Crystal  Space group  Functional  Remark  Result
Pt<sub>2</sub>CoAl<sub>3</sub>  P4/mmm  RPA@PBEsol  doubtful: it includes the strain energy of another functional's geometry  formation enthalpy -0.8 eV per atom
TaNiCuSi<sub>2</sub>  I-4m2  SG4  -  V/N 13 Å^3/atom